| Crystal | Symmetry | Functional | Calculated density [g cm⁻³] |
|---|---|---|---|
| zirconium triselenide | P21/m | r²SCAN+D4 | 5.59 |